YNbO4 (P21) was studied in rev-vdW-DF2, where its hole effective mass m_h* harmonically averaged over directions equals 1.752 mₑ.
Within DFT (PBEsol), orthorhombic HfTi3Si8 (Pmm2) is found to have a ΔE_f of -0.66 eV atom⁻¹.
tetragonal Pb2ZrNbO6 (P4/mmm) (+1.2% uniaxial strain along [100]) was studied in DFT (PBEsol), where its density of states within about 0.2 eV of the Fermi energy equals 0.403 states/eV per atom, its total energy per atom referenced to zero strain equals 0.266 meV per atom and its applied uniaxial stress (σ > 0 for tension) equals 0.842 GPa.
orthorhombic TiNbO4 (Cmmm) (-0.75% uniaxial strain along [100]) was studied in PET-MAD-S 1.6 (machine-learned potential), where its total energy per atom referenced to zero strain equals 0.881 meV per atom and its applied uniaxial stress (σ > 0 for tension) equals -3.349 GPa.